Th3Cu2Ge4 in C2/m by the bands' velocities (r2SCAN, with PBEsol's spin-orbit correction) → ħω_p (r²SCAN) 1.74 eV
Er₂Mg₂Rh in I4/mmm by r2SCAN → compression modulus 57 GPa
In3Sb5O12 in I-43m by r2SCAN → m*_DOS,e 1.19 mₑ, hole DOS mass 10.23 mₑ, smallest splitting between the lowest and next conduction bands near the conduction band minimum 0.79 eV, smallest principal value of the conduction-band effective mass tensor 1.11 mₑ, electron effective mass in the heaviest direction 1.11 mₑ, splitting between the spin-up and spin-down conduction band minima 0.00 eV
NaNi3O6 in C2/m by PBEsol, harmonic → minimum PBEsol ω_opt at Γ (< 0 if imaginary) 108 cm⁻¹, highest Γ-point phonon frequency without LO-TO splitting (PBEsol) 633 cm⁻¹, lowest phonon frequency at cell-doubling q-points (PBEsol, negative if imaginary) 31 cm⁻¹, largest imaginary phonon frequency from PBEsol (shown as negative, 0 if none) 0 cm⁻¹, ω_max (PBEsol phonons) 645 cm⁻¹, mean vibrational frequency calculated with the PBEsol functional 391 cm⁻¹
MgTa₂O₆ (magnesium tantalate) in P4₂/mnm, temperature: 300 by HSE06 → lattice thermal conductivity (LTC) along the highest-LTC direction, HSE06-BTE, 300 K 7.06 W/m·K, Tr(κ_L)/3 of the isotope-pure crystal at 300 K from the phonon Boltzmann equation with HSE06 6.77 W/m·K, four-phonon scattering fraction for heat-carrying phonons at 300 K (BTE, HSE06) 12.9 %, thermal-conductivity-weighted median phonon mean free path at 300 K from HSE06 BTE calculations 24.7 nm, lattice contribution to the a-axis thermal conductivity at 300 K (HSE06 + BTE) 7.06 W/m·K, b-axis lattice thermal conductivity at 300 K (HSE06, phonon BTE) 7.06 W/m·K
Aurivillius-phase strontium bismuth tantalate in Cmc2₁ by HSE06 → calculated band gap E_g 3.79 eV [experiment: band gap 3.94 eV (photoconductivity)]
Ba₃NiO₄ in R3c by r2SCAN → enthalpy of formation -2.38 eV per atom
TiCo₄Al₃(112̄0) surface in R3̄m by r2SCAN → specific surface energy 2.36 J/m²
CsCr(SO₄)₂ in C2/m by a symmetry test for piezoelectricity → max. k_t² 0.0 %, piezoelectric charge coefficient d_33 along the direction of its maximum 0.0 pC/N, absolute c-axis piezoelectric strain coefficient d_33 0.0 pC/N, largest e_33 over all crystal orientations 0.00 C/m², largest thin-film transverse piezoelectric coefficient e31,f 0.00 C/m², piezoelectric voltage coefficient g_33 along the direction of its maximum 0.0 mV m/N
FeTiTaO₆ in P4₂nm by r2SCAN+U → atomic volume 10.9 Å³/atom
V₂SiO₄ in Fd3̄m by r2SCAN+U → largest site-resolved magnetic moment 2.14 μ_B, saturation magnetization 0.00 T, energy gain of the FM state over the most stable alternative spin configuration -350 meV per magnetic atom
Sc₂Zr₃N₄ in P3̄m1 by Meep, on r2SCAN → extinction ratio of the wire-grid polariser at a wavelength of 365 nm 14.5 dB, pass-axis transmittance of the wire grid at 365 nm 70 %
Ba2Ni(OH)6 in P21/c by r2SCAN+U → lowest zone-center optical phonon frequency 63 cm⁻¹
Pb3SiO8 in Immm, (211) surface by r2SCAN → specific surface energy 0.58 J/m²
Lu₂Sn₂O₇ (lutetium stannate) in Fd3̄m by r2SCAN → volumetric mass density 8.47 g/cc, energy relative to competing phases -27 meV atom⁻¹, cohesive energy per atom 5.94 eV per atom
Li₂Ca₂Ge₅O₁₃ in P1̄ by r2SCAN → net spin moment 0.00 μB per atom